First-principles data

Compound  Space group  Case  Method  Surface energy [J/m²]
(110)-oriented tetragonal CaAl₂SiN₄ surface  I-42m  -  r²SCAN  1.9
LiSm2OsO6  P21/c  (11-3) surface  r²SCAN  1.3
LaIrIn2  Pbcm  (010) surface  r²SCAN  0.9
(20-1)-oriented monoclinic NbMo₄ surface  C2/m  -  r²SCAN  3.1
Ba4Bi3  I-43d  (100) surface  r2SCAN+rVV10  0.5
(021)-oriented monoclinic Al₇BN₈ surface  Cm  -  r²SCAN  2.1
(001)-oriented monoclinic HfZr₄C₄ surface  C2/m  -  r²SCAN  2.0
(20-21)-oriented hexagonal Sc₇P₃ surface  P6₃mc  -  r²SCAN  1.4